First-principles data

Compound	System	Method	Remark	Electronic contribution to the reaction energy [eV]	Reaction free energy at 200 °C with each gas at 1 bar [eV]	Reaction free energy at 300 °C with each gas at 1 bar [eV]	Reaction free energy at 400 °C with each gas at 1 bar [eV]
reaction Mo(PhMe)2(g) + 14 HCOOH(g) → Mo(s) + 28 CO(g) + 22 H2(g)	-	r²SCAN+rVV10//rev-vdW-DF2	this method missed its lab check, putting depositions too far uphill	37.34	8.19	3.32	-1.59
reaction Ru(cod)(CO)3(g) + 8 O2(g) → Ru(s) + 8 CO2(g) + 3 CO(g) + 6 H2(g)	cod: 1,5-cyclooctadiene	RPBE//rev-vdW-DF2	this method missed its lab check, putting depositions too far uphill	-28.91	-34.89	-35.91	-36.94
reaction IrH(PF3)4(g) + 9/2 H2O2(g) → Ir(s) + 4 POF3(g) + 5 H2O(g)	-	r²SCAN+rVV10//rev-vdW-DF2	this method missed its lab check, putting depositions too far uphill	-15.87	-18.11	-18.55	-18.98
the reaction Rh(C2H4)2(acac)(g) + 47/2 H2O2(g) → Rh(s) + 9 CO2(g) + 31 H2O(g)	acac: acetylacetonate	RPBE//rev-vdW-DF2	this method missed its lab check, putting depositions too far uphill	-75.16	-85.65	-87.72	-89.74
the reaction 6 AlH3(N(CH3)3)(g) + 4 Ti(CH3)Cl3(g) → TiAl2(s) + 3 TiCl4(g) + 4 AlH2(CH3)(g) + 6 N(CH3)3(g) + 5 H2(g)	-	RPBE//rev-vdW-DF2	this method missed its lab check, putting depositions too far uphill	0.97	-4.50	-5.54	-6.57
the reaction MoH2Cp2(g) + 2/3 Si3H8(g) → MoSi2(s) + CpH(g) + 5/2 C2H2(g) + 19/6 H2(g)	-	RPBE//rev-vdW-DF2	this method missed its lab check, putting depositions too far uphill	3.19	-0.35	-1.02	-1.70
reaction Rh(acac)3(g) + AlI3(g) + 12 H2(g) → RhAl(s) + 15/2 C2H4(g) + 6 H2O(g) + 3 HI(g)	acac: acetylacetonate	optB88-vdW//rev-vdW-DF2	this method missed its lab check, putting depositions too far uphill	2.04	-0.17	-0.87	-1.52
the reaction Ti(CH3)2Cp2(g) + 2/3 Si3H8(g) → TiSi2(s) + 12/5 CpH(g) + 52/15 H2(g)	-	RPBE//rev-vdW-DF2	this method missed its lab check, putting depositions too far uphill	0.57	-2.12	-2.62	-3.10
reaction 5/2 [AlCl3]2(g) + TiF4(g) + 7/2 H2(g) → TiAl(s) + 4 AlCl2F(g) + 7 HCl(g)	-	optB88-vdW//rev-vdW-DF2	this method missed its lab check, putting depositions too far uphill	10.61	7.37	6.73	6.09